Calculations on an isolated pair of neutral Ar and Sb atoms (lowest electronic state found, relative to the separate atoms) with scalar-relativistic MP2 (remark: not checked against measurements) yield an interaction energy ΔE_int at 2.6 Å of 1.180 eV, an interaction energy ΔE_int at 2.8 Å of 0.646 eV, an interaction energy ΔE_int at 3 Å of 0.341 eV, an interaction energy ΔE_int at 3.25 Å of 0.140 eV, an interaction energy ΔE_int at 3.5 Å of 0.047 eV and an interaction energy ΔE_int at 3.75 Å of 0.006 eV.

Calculations on an isolated pair of neutral Kr and Pt atoms (lowest electronic state found, relative to the separate atoms) with scalar-relativistic LDA (remark: not checked against measurements; lacks spin-orbit coupling, which matters here) yield an interaction energy ΔE_int at 1.1 Å of 140.3 eV, an interaction energy ΔE_int at 1.2 Å of 87.86 eV, an interaction energy ΔE_int at 1.3 Å of 55.10 eV, an interaction energy ΔE_int at 1.4 Å of 34.27 eV, an interaction energy ΔE_int at 1.5 Å of 20.87 eV and an interaction energy ΔE_int at 1.6 Å of 12.26 eV.

Calculations on an isolated B⁰–Cr⁰ atom pair (lowest state found, referenced to the free atoms) with scalar-relativistic MP2 (remark: not checked against measurements) yield an interaction energy ΔE_int at 0.35 Å of 742.1 eV, an interaction energy ΔE_int at 0.4 Å of 531.2 eV, an interaction energy ΔE_int at 0.45 Å of 392.7 eV, an interaction energy ΔE_int at 0.5 Å of 295.5 eV, an interaction energy ΔE_int at 0.6 Å of 167.4 eV and an interaction energy ΔE_int at 0.7 Å of 93.45 eV.

Calculations on an isolated S⁰–Os⁰ atom pair (lowest state found, referenced to the free atoms) with scalar-relativistic MP2 (remark: not checked against measurements; lacks spin-orbit coupling, which matters here; far from CCSD(T), as second order isn't enough) yield an interaction energy ΔE_int at 1.4 Å of 12.76 eV.

With scalar-relativistic ωB97M-V, we obtain for an isolated F⁰–Ca⁰ atom pair (lowest state found, referenced to the free atoms) (remark: not checked against measurements) an interaction energy ΔE_int at 0.4 Å of 843.8 eV, an interaction energy ΔE_int at 0.45 Å of 633.3 eV, an interaction energy ΔE_int at 0.5 Å of 472.5 eV, an interaction energy ΔE_int at 0.6 Å of 258.9 eV, an interaction energy ΔE_int at 0.7 Å of 144.1 eV and an interaction energy ΔE_int at 0.8 Å of 83.31 eV.

Calculations on an isolated pair of neutral Ga and Sr atoms (lowest electronic state found, relative to the separate atoms) with scalar-relativistic CCSD(T) (remark: not checked against measurements) yield an interaction energy ΔE_int at 0.4 Å of 3588.2 eV, an interaction energy ΔE_int at 0.45 Å of 2557.3 eV, an interaction energy ΔE_int at 0.5 Å of 1873.8 eV, an interaction energy ΔE_int at 0.6 Å of 1062.1 eV, an interaction energy ΔE_int at 0.7 Å of 585.6 eV and an interaction energy ΔE_int at 0.8 Å of 343.6 eV.

With scalar-relativistic LDA, we obtain for an isolated Zr⁰–La⁰ atom pair (lowest state found, referenced to the free atoms) (remark: not checked against measurements) an interaction energy ΔE_int at 0.8 Å of 619.2 eV, an interaction energy ΔE_int at 0.9 Å of 392.5 eV, an interaction energy ΔE_int at 1 Å of 256.5 eV, an interaction energy ΔE_int at 1.1 Å of 168.6 eV, an interaction energy ΔE_int at 1.2 Å of 110.8 eV and an interaction energy ΔE_int at 1.3 Å of 72.58 eV.

Calculations on an isolated B⁰–Cu⁰ atom pair (lowest state found, referenced to the free atoms) with scalar-relativistic MP2 (remark: not checked against measurements) yield an interaction energy ΔE_int at 0.35 Å of 818.1 eV, an interaction energy ΔE_int at 0.4 Å of 588.6 eV, an interaction energy ΔE_int at 0.45 Å of 431.2 eV, an interaction energy ΔE_int at 0.5 Å of 316.7 eV, an interaction energy ΔE_int at 0.6 Å of 170.9 eV and an interaction energy ΔE_int at 0.7 Å of 93.55 eV.

Calculations on an isolated S⁰–Sr⁰ atom pair (lowest state found, referenced to the free atoms) with scalar-relativistic MP2 (remark: not checked against measurements) yield an interaction energy ΔE_int at 1.8 Å of 2.813 eV, an interaction energy ΔE_int at 2 Å of -1.116 eV and an interaction energy ΔE_int at 2.2 Å of -2.844 eV.

With scalar-relativistic MP2, we obtain for an isolated He⁰–Cl⁰ atom pair (lowest state found, referenced to the free atoms) (remark: not checked against measurements) an interaction energy ΔE_int at 0.05 Å of 7008.4 eV, an interaction energy ΔE_int at 0.07 Å of 4487.6 eV, an interaction energy ΔE_int at 0.1 Å of 2682.2 eV, an interaction energy ΔE_int at 0.125 Å of 1892.1 eV, an interaction energy ΔE_int at 0.15 Å of 1402.1 eV and an interaction energy ΔE_int at 0.2 Å of 857.7 eV.

Calculations on an isolated F⁰–Cu⁰ atom pair (lowest state found, referenced to the free atoms) with scalar-relativistic PBE0 (remark: not checked against measurements) yield an interaction energy ΔE_int at 0.15 Å of 8900.5 eV, an interaction energy ΔE_int at 0.2 Å of 5044.3 eV, an interaction energy ΔE_int at 0.25 Å of 3157.4 eV, an interaction energy ΔE_int at 0.3 Å of 2128.9 eV, an interaction energy ΔE_int at 0.35 Å of 1449.2 eV and an interaction energy ΔE_int at 0.4 Å of 988.5 eV.

Calculations on an isolated I⁰–Re⁰ atom pair (lowest state found, referenced to the free atoms) with scalar-relativistic Hartree-Fock (remark: not checked against measurements; lacks spin-orbit coupling, which matters here) yield an interaction energy ΔE_int at 1.2 Å of 142.5 eV, an interaction energy ΔE_int at 1.3 Å of 97.00 eV, an interaction energy ΔE_int at 1.4 Å of 65.83 eV, an interaction energy ΔE_int at 1.5 Å of 44.14 eV, an interaction energy ΔE_int at 1.6 Å of 29.26 eV and an interaction energy ΔE_int at 1.8 Å of 12.44 eV.

Calculations on an isolated O⁰–La⁰ atom pair (lowest state found, referenced to the free atoms) with scalar-relativistic CCSD(T) (remark: not checked against measurements) yield an interaction energy ΔE_int at 1.4 Å of -1.307 eV and an interaction energy ΔE_int at 1.5 Å of -4.680 eV.

Calculations on an isolated Cl⁰–Ga⁰ atom pair (lowest state found, referenced to the free atoms) with scalar-relativistic CCSD(T) (remark: not checked against measurements) yield an interaction energy ΔE_int at 1.8 Å of -2.947 eV and an interaction energy ΔE_int at 2 Å of -4.401 eV.

Calculations on an isolated Cs⁰–Tl⁰ atom pair (lowest state found, referenced to the free atoms) with scalar-relativistic r2SCAN (remark: not checked against measurements) yield an interaction energy ΔE_int at 0.4 Å of 9327.1 eV, an interaction energy ΔE_int at 0.45 Å of 6554.2 eV, an interaction energy ΔE_int at 0.5 Å of 4766.3 eV, an interaction energy ΔE_int at 0.6 Å of 2669.1 eV, an interaction energy ΔE_int at 0.7 Å of 1555.1 eV and an interaction energy ΔE_int at 0.8 Å of 954.5 eV.

With scalar-relativistic Hartree-Fock, we obtain for an isolated pair of neutral V and Bi atoms (lowest electronic state found, relative to the separate atoms) (remark: not checked against measurements; lacks spin-orbit coupling, which matters here) an interaction energy ΔE_int at 1 Å of 206.3 eV, an interaction energy ΔE_int at 1.1 Å of 141.1 eV, an interaction energy ΔE_int at 1.2 Å of 95.95 eV, an interaction energy ΔE_int at 1.3 Å of 65.33 eV, an interaction energy ΔE_int at 1.4 Å of 44.91 eV and an interaction energy ΔE_int at 1.5 Å of 30.98 eV.

Calculations on an isolated Cl⁰–Cl⁰ atom pair (lowest state found, referenced to the free atoms) with scalar-relativistic ωB97M-V (remark: not checked against measurements) yield an interaction energy ΔE_int at 0.45 Å of 939.9 eV, an interaction energy ΔE_int at 0.5 Å of 704.5 eV, an interaction energy ΔE_int at 0.6 Å of 427.3 eV, an interaction energy ΔE_int at 0.7 Å of 280.1 eV, an interaction energy ΔE_int at 0.8 Å of 189.0 eV and an interaction energy ΔE_int at 0.9 Å of 123.6 eV.

With scalar-relativistic LDA, we obtain for an isolated Ne⁰–Bi⁰ atom pair (lowest state found, referenced to the free atoms) (remark: not checked against measurements; lacks spin-orbit coupling, which matters here) an interaction energy ΔE_int at 1.5 Å of 12.24 eV, an interaction energy ΔE_int at 1.6 Å of 8.206 eV, an interaction energy ΔE_int at 1.8 Å of 3.944 eV, an interaction energy ΔE_int at 2 Å of 2.183 eV, an interaction energy ΔE_int at 2.2 Å of 1.167 eV and an interaction energy ΔE_int at 2.4 Å of 0.565 eV.

Calculations on an isolated Co⁰–I⁰ atom pair (lowest state found, referenced to the free atoms) with scalar-relativistic LDA (remark: not checked against measurements) yield an interaction energy ΔE_int at 0.7 Å of 658.9 eV, an interaction energy ΔE_int at 0.8 Å of 404.1 eV, an interaction energy ΔE_int at 0.9 Å of 250.2 eV, an interaction energy ΔE_int at 1 Å of 152.7 eV, an interaction energy ΔE_int at 1.1 Å of 94.06 eV and an interaction energy ΔE_int at 1.2 Å of 59.65 eV.

Calculations on an isolated Fe⁰–Tl⁰ atom pair (lowest state found, referenced to the free atoms) with scalar-relativistic ωB97M-V (remark: not checked against measurements) yield an interaction energy ΔE_int at 0.8 Å of 461.7 eV and an interaction energy ΔE_int at 0.9 Å of 285.4 eV.

With scalar-relativistic MP2, we obtain for an isolated pair of neutral Ru and Pb atoms (lowest electronic state found, relative to the separate atoms) (remark: not checked against measurements) an interaction energy ΔE_int at 0.5 Å of 4072.4 eV, an interaction energy ΔE_int at 0.6 Å of 2260.7 eV, an interaction energy ΔE_int at 0.7 Å of 1309.5 eV, an interaction energy ΔE_int at 0.8 Å of 773.1 eV, an interaction energy ΔE_int at 0.9 Å of 472.3 eV and an interaction energy ΔE_int at 1 Å of 299.4 eV.

With scalar-relativistic ωB97M-V, we obtain for an isolated pair of neutral F and Ar atoms (lowest electronic state found, relative to the separate atoms) (remark: not checked against measurements) an interaction energy ΔE_int at 0.1 Å of 11922.5 eV, an interaction energy ΔE_int at 0.125 Å of 8370.2 eV, an interaction energy ΔE_int at 0.15 Å of 6174.5 eV, an interaction energy ΔE_int at 0.2 Å of 3643.3 eV, an interaction energy ΔE_int at 0.25 Å of 2292.5 eV and an interaction energy ΔE_int at 0.3 Å of 1522.2 eV.

Calculations on an isolated As⁰–Os⁰ atom pair (lowest state found, referenced to the free atoms) with scalar-relativistic Hartree-Fock (remark: not checked against measurements; lacks spin-orbit coupling, which matters here) yield an interaction energy ΔE_int at 1.6 Å of 12.47 eV, an interaction energy ΔE_int at 1.8 Å of 4.293 eV and an interaction energy ΔE_int at 2 Å of 1.056 eV.

Calculations on an isolated Cl⁰–Ir⁰ atom pair (lowest state found, referenced to the free atoms) with scalar-relativistic Hartree-Fock (remark: not checked against measurements; lacks spin-orbit coupling, which matters here) yield an interaction energy ΔE_int at 1 Å of 135.0 eV, an interaction energy ΔE_int at 1.1 Å of 84.16 eV, an interaction energy ΔE_int at 1.2 Å of 52.85 eV, an interaction energy ΔE_int at 1.3 Å of 33.16 eV, an interaction energy ΔE_int at 1.4 Å of 20.50 eV and an interaction energy ΔE_int at 1.5 Å of 12.26 eV.

With scalar-relativistic LDA, we obtain for an isolated pair of neutral Zn and Bi atoms (lowest electronic state found, relative to the separate atoms) (remark: not checked against measurements; lacks spin-orbit coupling, which matters here) an interaction energy ΔE_int at 1.8 Å of 4.886 eV, an interaction energy ΔE_int at 2 Å of 1.332 eV, an interaction energy ΔE_int at 2.2 Å of -0.062 eV, an interaction energy ΔE_int at 2.4 Å of -0.466 eV, an interaction energy ΔE_int at 2.6 Å of -0.532 eV and an interaction energy ΔE_int at 2.8 Å of -0.577 eV.

With scalar-relativistic CCSD(T), we obtain for an isolated Rh⁰–Hf⁰ atom pair (lowest state found, referenced to the free atoms) (remark: not checked against measurements) an interaction energy ΔE_int at 1 Å of 213.1 eV.

With scalar-relativistic CCSD(T), we obtain for an isolated Ru⁰–La⁰ atom pair (lowest state found, referenced to the free atoms) (remark: not checked against measurements) an interaction energy ΔE_int at 0.6 Å of 1891.2 eV, an interaction energy ΔE_int at 0.7 Å of 1089.1 eV, an interaction energy ΔE_int at 0.8 Å of 664.2 eV, an interaction energy ΔE_int at 0.9 Å of 416.3 eV, an interaction energy ΔE_int at 1 Å of 257.0 eV and an interaction energy ΔE_int at 1.1 Å of 156.5 eV.

Calculations on an isolated pair of neutral Ar and Au atoms (lowest electronic state found, relative to the separate atoms) with scalar-relativistic CCSD(T) (remark: not checked against measurements) yield an interaction energy ΔE_int at 1 Å of 151.7 eV, an interaction energy ΔE_int at 1.1 Å of 97.95 eV, an interaction energy ΔE_int at 1.2 Å of 64.29 eV, an interaction energy ΔE_int at 1.3 Å of 42.47 eV, an interaction energy ΔE_int at 1.4 Å of 28.07 eV and an interaction energy ΔE_int at 1.5 Å of 18.51 eV.

Calculations on an isolated pair of neutral Sc and Bi atoms (lowest electronic state found, relative to the separate atoms) with scalar-relativistic MP2 (remark: not checked against measurements; lacks spin-orbit coupling, which matters here) yield an interaction energy ΔE_int at 1.8 Å of 8.201 eV, an interaction energy ΔE_int at 2 Å of 1.991 eV, an interaction energy ΔE_int at 2.2 Å of -0.725 eV and an interaction energy ΔE_int at 2.4 Å of -1.719 eV.

With scalar-relativistic PBE0, we obtain for an isolated Mo⁰–Ag⁰ atom pair (lowest state found, referenced to the free atoms) (remark: not checked against measurements) an interaction energy ΔE_int at 2.2 Å of 0.024 eV and an interaction energy ΔE_int at 2.4 Å of -0.848 eV.

With scalar-relativistic CCSD(T), we obtain for an isolated pair of neutral Sn and Os atoms (lowest electronic state found, relative to the separate atoms) (remark: not checked against measurements; lacks spin-orbit coupling, which matters here) an interaction energy ΔE_int at 1.1 Å of 191.2 eV, an interaction energy ΔE_int at 1.2 Å of 123.9 eV, an interaction energy ΔE_int at 1.3 Å of 80.31 eV, an interaction energy ΔE_int at 1.4 Å of 52.04 eV, an interaction energy ΔE_int at 1.5 Å of 33.68 eV and an interaction energy ΔE_int at 1.6 Å of 21.21 eV.

With scalar-relativistic r2SCAN, we obtain for an isolated pair of neutral Zr and Lu atoms (lowest electronic state found, relative to the separate atoms) (remark: not checked against measurements) an interaction energy ΔE_int at 0.8 Å of 572.1 eV, an interaction energy ΔE_int at 0.9 Å of 347.4 eV and an interaction energy ΔE_int at 1 Å of 213.6 eV.